DFT results

| compound | symmetry | system | experimental value | theory | remark | computed smallest direct gap [eV] |
|---|---|---|---|---|---|---|
| Cs2PdSb2 (0 1 0) | Cmcm | thickness t = 15.1 Å | - | hybrid DFT (HSE06) | doubtful: the k-points may have missed a band edge, or a crossing of bands | 1.650 |
| LaCuO3 (0 0 1) | P21/c | thickness t = 12.5 Å | - | hybrid DFT (HSE06) | - | 2.735 |
| Rb2PdSSe (1 0 0) | Cmc21 | thickness t = 3.7 Å | - | hybrid DFT (HSE06) | - | 1.499 |
| GeRhTe3 | R-3 | sheet, 3 layers | - | rMS-RPBEl | - | 0.831 |
| arsenopyrite-type FeAsSe (0 1 0) | - | thickness t = 5.8 Å | bulk FeAsSe (arsenopyrite type, P21/c): band gap = 0.6 eV (ceramic, thermal gap, from resistivity at 600-900 K, resistivity vs temperature) | DFT-PBEsol | - | 0.245 |
| CsRbAuP | Ama2 | - | - | r2SCAN+D4 | - | 1.176 |
| SrHOBr (0 1 0) | C2/m | thickness t = 8.5 Å | - | r2SCAN+D3(BJ) | - | 4.788 |
| Al2SiSe (1 1 0) | I-42d | thickness t = 10.1 Å | - | HSE03 | - | 1.032 |
| Mg2PbF6 (10-11) | P-31m | thickness t = 10.3 Å | - | HSEsol | - | 6.320 |
| IrAsTe | P21/c | - | - | GW (G0W0@r2SCAN) | - | 1.469 |
| BaAg2GeS4 | I222 | - | - | HSE12 | - | 2.315 |
| Sc4OsCl4 | C2/c | - | - | hybrid DFT (HSE06) | - | 1.494 |
| YScCu2O4 (11-20) | P-3m1 | thickness t = 8.4 Å | - | hybrid DFT (HSE06) | - | 3.374 |
| AsP3 | Cm | - | - | MVS | doubtful: the gap is so narrow that the bands may be crossed or inverted | 0.415 |
| InAlBi2 (1 1 0) | I-42d | thickness t = 4.6 Å | - | hybrid DFT (HSE06) | - | 1.651 |
| LuBiO3 | Pnma | (100) surface, 12.2 Å film | - | hybrid DFT (HSE06) | - | 3.471 |
| La2ZnPtO6 | P21/c | (010) surface, 8.6 Å film | - | hybrid DFT (HSE06) | - | 1.778 |
| Ca2ZnNAs (0 1 0) | P21/m | thickness t = 5.7 Å | - | hybrid DFT (HSE06) | - | 1.593 |
| SrCu2Se2 | P-3m1 | - | - | HISS | - | 2.178 |
| rutile (titanium dioxide) | - | - | smallest direct gap = 3.2 eV (rutile) | DFT-PBEsol | - | 1.863 |
| CdZn3S2Se2 (0 1 0) | Cm | thickness t = 5.9 Å | - | hybrid DFT (HSE06) | - | 2.959 |
| RbKCaH4 (1 0 0) | I4mm | thickness t = 8.8 Å | - | DFT (LDA) | - | 3.038 |
| CuBiS2 (0 1 0) | Fdd2 | thickness t = 9.7 Å | bulk CuBiS2 (Pnma): band gap = 1.65 eV (approximate value) | HSEsol | doubtful: the cells may differ in a second way, such as a distortion that only some of them made, so their differences needn't come from the stated change | 1.947 |
| Na4LiI5 | Immm | (010) surface, 12.7 Å film | - | DFT (r2SCAN) | - | 4.572 |